Calculated properties

At the HSE06@PBE level, Pb₂AlNbO₆ (P4/mmm) (+2% biaxial strain in the (001) plane) shows a computed minimum direct band gap of 2.356 eV.